With r2SCAN with HSE06 band edges, we obtain for the point defect La_Ca in AlCaO5Ta in C2/c (remark: further charges may be stable) an unpaired-spin count for q = +1 of 0.00 and an unpaired-spin count for q = 0 of 1.